formula & system & theory & remark & Hf-177 isotropic HFCC [MHz] & ¹⁷⁷Hf dipolar HFC A_dip (A∥ = A_iso + 2A_dip) [MHz] \\
\hline
monoclinic hafnium oxide & substitutional titanium on the hafnium site paired with an oxygen self-interstitial, charge -1, spin 1/2, about C1 symmetry, nucleus: Hf with 8 O at 2.05 to 2.33 Å, 2.12 Å from the atom with the most spin & r2SCAN on HSE06 geometries & this charge is never the stable one; the isotropic part lacks core polarization & -24.8 & -0.59 \\